## ThNBr (P4/nmm)
HSE06+D3 results
volume: 20.1 Å³/atom

## SrHgSi (C2/m)
r²SCAN results
volume: 25.8 Å³/atom